## Co2AlSi2 in P-3m1, Au substituting for Al, 1 in 6
r²SCAN results
ΔE$_{sub}$: 2.5 eV

## Hg$_{2}$PCl$_{2}$ in C2/m, No. 12, $\mathrm{Cu_{Hg}}$ (next to 1 Cl and 1 P), 1 in 12
r2SCAN+D4 results
remark: doubtful: it includes the strain energy of another functional's geometry
ΔE$_{sub}$: 0.8 eV

## LaPd7 in Fm-3m, Ce substituting for La, 1 in 4
r²SCAN results
ΔE$_{sub}$: -0.7 eV

## NiPdSr$_{2}$As$_{4}$ in Pm, No. 6, $\mathrm{Pt_{Pd}}$, 1 in 4
r²SCAN results
ΔE$_{sub}$: -0.1 eV

## Zn$_{3}$CdO$_{4}$ in I$\bar{4}$2m, No. 121, $\mathrm{Sb_{Cd}}$, 1 in 4
BEEF-vdW results
remark: doubtful: it includes the strain energy of another functional's geometry
ΔE$_{sub}$: 1.1 eV

## ScAlO3 perovskite in Pnma, Mn substituting for Al, 1 in 8
HSE results
ΔE$_{sub}$: 3.6 eV

## Sc$_{10}$Ge$_{3}$Te$_{3}$ in P$\bar{6}$2m, No. 189, $\mathrm{Bi_{Sc}}$ (next to 3 Ge, 10 Sc and 2 Te), 1 in 20
rMS-RPBEl results
remark: doubtful: it includes the strain energy of another functional's geometry
ΔE$_{sub}$: 1.7 eV

## Sc$_{2}$S$_{3}$ in Fddd, No. 70, $\mathrm{Sb_{S}}$ (site 2 of 2), 1 in 24
PET-OMat-S+D3(BJ) (machine-learned potential) results
ΔE$_{sub}$: 3.6 eV

## Mn$_{3}$Cu$_{9}$La$_{2}$P$_{7}$ in P$\bar{6}$, No. 174, $\mathrm{As_{P}}$ (next to 3 Cu and 6 Mn), 1 in 14
GGA-PBEsol results
remark: not the ground state
ΔE$_{sub}$: 0.6 eV

## ZrTiSeTe3 in Pm, In substituting for Ti, 1 in 4
HSE06+D3(BJ) results
remark: doubtful: it includes the strain energy of another functional's geometry
ΔE$_{sub}$: 2.4 eV

## rhombohedral Al$_{4}$C$_{3}$, $\mathrm{Se_{C}}$ (5-fold site), 1 in 27
OFR2 results
remark: doubtful: it includes the strain energy of another functional's geometry
ΔE$_{sub}$: 2.9 eV

## AlLiP$_{2}$S$_{6}$, $\mathrm{Se_{P}}$ in a sheet, 1 in 8
GGA-PBEsol results
ΔE$_{sub}$: 3.1 eV

## BiK$_{2}$Rb in P$\bar{6}$m2, No. 187, $\mathrm{Ba_{K}}$ (next to 3 Bi and 6 K), 1 in 12
r2SCAN+D3(BJ) results
remark: doubtful
ΔE$_{sub}$: -0.4 eV

## SrLaRu2Ge2 in P4mm, Zn substituting for Ge (site 1 of 2), 1 in 8
GGA-PBEsol results
ΔE$_{sub}$: 1.6 eV

## β-MoZnO$_{4}$, $\mathrm{Sb_{Mo}}$, 1 in 4
r²SCAN results
remark: doubtful
ΔE$_{sub}$: 4.5 eV

## PtHfSi in Pnma, No. 62, $\mathrm{Nb_{Hf}}$, 1 in 8
PET-OMAD-S+D3(BJ) (machine-learned potential) results
ΔE$_{sub}$: 0.9 eV